1. Ta2CrO5N in P1, No. 1: HSE06 calculated minimum direct band gap 3.16 eV, bandgap calculated with spin–orbit coupling (SOC) 3.14 eV
2. B-type dysprosium disilicate: HSE06 (remark: 4f levels left out) calculated minimum direct band gap 6.61 eV